{"formula": "amorphous hydrogenated silicon carbonitride (a-SiCN:H) containing 21 at.% hydrogen (Si46N32C26H28 model)", "case": "one NH3 molecule, lowest-energy interstitial site of one cell, centre 1.57 Å from the nearest pristine host atom, shortest nonbonded contact H···H 1.62 Å", "xc": "PBE0-D3(BJ) on r²SCAN+rVV10 geometries", "remark": "not checked against measurements; the glass is a bond-switching model; bonds of the glass change; for the intact gas, which may also react with the glass", "incorporation energy E_inc (free-gas reference, negative means bound) [eV]": -0.94}